Simulation summary

SnMgK₂ (P2₁/m), spin-paired calculation; r²SCAN; density: 2.47 g/cm³; cohesive energy: 1.91 eV/atom
Ni₃Sc₅ (P6₃/mcm); PBEsol; density: 4.80 g/cm³; energy above competing phases: 45 meV/atom; states at Fermi level: 0.95 per eV per atom